{"compound": "Bi2Pt2Sr", "space_group": "P2_1/m", "method": "HSE06", "theoretical band gap [eV]": 0.00, "observed": "Bi2Pt2Sr (CaBe2Ge2 type, P4/nmm): band gap = 0 eV (a metal, no gap)"}
{"compound": "Cl4KLiMg", "space_group": "P2_1/m", "method": "HSE06", "theoretical band gap [eV]": 6.30}